Calculated properties

With r2SCAN meta-GGA, we obtain for tetragonal Ru₂GdP₂ (I4/mmm) a mass per unit volume of 8.87 g/cm³, a cohesive energy of the solid of 5.79 eV/atom and an electronic density of states at the Fermi level N(EF) of 0.30 per eV per atom. Calculations on tetragonal FeCuLiF₆ (P4₂nm) with r2SCAN+U yield a mass per unit volume of 4.01 g/cm³ and an energy above the convex hull of competing phases of 18 meV atom⁻¹. Calculations on CuMnSeI (P4/nmm) with r2SCAN meta-GGA yield a volume of 26.5 Å3/atom. With r2SCAN+rVV10, we obtain for rhombohedral Fe₂PbCaO₆ (R32) a largest local moment of 3.55 Bohr magnetons, a μ_0M_s of 0.00 T and an energy of the lowest non-ferromagnetic order relative to the ferromagnetic state of -10 meV per magnetic atom.